crystal; symmetry; method; calculated Eg^dir − Eg (DD-RSH-CAM) [eV]
orthorhombic GeS; Pnma; DD-RSH-CAM with spin-orbit coupling; 0.06
tetragonal CaZrV₂O₈; I4̄m2, No. 119; DD-RSH-CAM with spin-orbit coupling; 0.00
monoclinic YAl₃O₆; C2/c, No. 15; DD-RSH-CAM with spin-orbit coupling; 0.28
monoclinic Hf₃SnO₈; P2, No. 3; DD-RSH-CAM with spin-orbit coupling; 0.12
rhombohedral ScSbSe₃; R3m, No. 160; DD-RSH-CAM with spin-orbit coupling; 0.00
rhombohedral LiTaTeO₆; R3, No. 146; DD-RSH-CAM with spin-orbit coupling; 0.31
monoclinic scandium dioxide (ScO₂); C2/m, No. 12; DD-RSH-CAM; 0.16
Ag2MgSiTe4; I-42m; DD-RSH-CAM with spin-orbit coupling; 0.00
orthorhombic cadmium metastannate (CdSnO₃); Pnma, No. 62; DD-RSH-CAM with spin-orbit coupling; 0.00
hexagonal ScGaO₃; P6₃cm, No. 185; DD-RSH-CAM with spin-orbit coupling; 0.14
Cs2S5; P212121; DD-RSH-CAM with spin-orbit coupling; 0.00
HgCd2S3; Cc; DD-RSH-CAM with spin-orbit coupling; 0.00
Ba2GeAs2; P21/c; DD-RSH-CAM with spin-orbit coupling; 0.26
MgAl2GeN4; Pmn21; DD-RSH-CAM with spin-orbit coupling; 0.00
Ruddlesden-Popper Sr2TiO4; I4/mmm; DD-RSH-CAM with spin-orbit coupling; 0.21
monoclinic CuInSeS; Cc, No. 9; DD-RSH-CAM with spin-orbit coupling; 0.00